Calculated properties

Within PW6B95-D3(BJ)//ωB97X-D3(BJ), the gas-phase reaction Ru(cyclo[CHCHCHCHN])(EtCp) + SiH(NH2)3 → RuH(cyclo[CHCHCHCHN]) + Si(NH2)3(cyclo[C(CH2CH3)CHCHCHCH]) (second reactant: a molecular model of a hydride on nitride; surface modeled: silicon nitride) (remark: not checked against measurements; the saddle lies below the separated products; another of the model's groups binds in the highest saddle, which may lie too low) is found to have a ΔH‡(298 K) relative to separated reactants on the singlet surface of 204.3 kJ mol⁻¹. HCl-covered Si(100), 1.7 molecules/nm² adsorbed on the clean p(2×2) buckled-dimer reconstruction (1.18 nm² cell) was studied in r2SCAN+rVV10 (remark: from a provisional projection), where its average Cl–Si ICOHP of added Cl bonded to 1 Si equals -7.01 eV and its mean ICOBI per Cl–Si bond, added Cl with 1 Si neighbours equals 0.88.